First-principles data

With revPBE, we obtain for huntite-type gadolinium iron borate a rigidity modulus μ of the isotropic aggregate of 48.6 GPa, an E_iso of 131 GPa, an isotropic Poisson ratio ν of 0.350, a C11 of 272 GPa, a C12 of 155 GPa and a C13 of 84.5 GPa.